1. triclinic Al2GaInN4 (#1): DFT (PBEsol) formation energy from the elements -0.8 eV/atom
2. monoclinic H2CdTiO4 (#6): DFT (PBE) (remark: doubtful: it includes the strain energy of another functional's geometry) formation energy from the elements -1.8 eV/atom